Calculated properties

formula	space group	system	theory	remark	Rh–Rh distance for the most elongated neighbor pair under 0% biaxial strain [Å]	Rh–Rh distance for the most elongated neighbor pair under 0.8% biaxial strain [Å]	Rh–Rh distance for the most elongated neighbor pair under 2% biaxial strain [Å]	Rh–Rh distance for the most elongated neighbor pair under 4% biaxial strain [Å]	Rh–Rh distance for the most elongated neighbor pair under 6% biaxial strain [Å]	Rh–Rh distance for the most elongated neighbor pair under 8% biaxial strain [Å]
Rh (rhodium)	#225	(111) biaxial tension, equal in-plane strains, zero out-of-plane normal stress	r²SCAN	run without spin, though a magnetic state lies lower at the highest stress	2.687	2.709	2.741	2.795	2.848	2.902